{"formula": "Mg2PdCu2", "sg": "R-3m", "xc": "r²SCAN", "CIELAB lightness L*": 85, "colour parameter a*": 2, "color parameter b*": 14, "C*": 14}
{"formula": "trigonal TiNb3Ge2C2", "sg": "P3m1, no. 156", "xc": "r²SCAN", "C11 [GPa]": 261, "C12 [GPa]": 155, "C13 [GPa]": 151, "C33 [GPa]": 290, "C44 [GPa]": 155, "C14 [GPa]": 3.0}
{"formula": "monoclinic Ca2EuRuO6", "sg": "Pc, no. 7", "xc": "r2SCAN shifted to the HSE06 gap", "calculated absorption threshold measured from the band-gap energy [eV]": 0.02, "direct absorption onset at α = 10 μm⁻¹ [eV]": 2.50, "optical absorption coefficient for vertical transitions at a wavelength of 589 nm [per μm]": 0.00, "ideal PCE at 0.5 μm absorber thickness (direct transitions only) [%]": 12.2}
{"formula": "triclinic C18H28FeN14O2Se2", "sg": "P-1, no. 2", "xc": "r2SCAN+rVV10 shifted to the HSE06 gap", "principal refractive index at 589 nm (axis inclined 39° to c)": 1.70, "principal refractive index at 589 nm (52° from a)": 1.75, "n(589 nm) at 21° from the b axis": 1.95}